HfZrVTe4Se2 (space group P1); HSE06+D3(BJ) (remark: doubtful: it includes the strain energy of another functional's geometry); formation energy: -0.96 eV/atom
Al8Hf3Sc (space group Cm, no. 8), Al-site Tl (site 2 of 4), sublattice concentration 1/24; GGA-PBEsol; density of states within about 0.4 eV of the Fermi level: 0.376 states/eV per atom
ZnNiHf2N (space group P4/nmm, no. 129); GGA-PBEsol; formation energy: -0.93 eV/atom
NiCaAsN (space group P4/nmm, no. 129), (100) surface, slab thickness = 7.3 Å; GGA-PBEsol; surface energy: 1.20 J/m2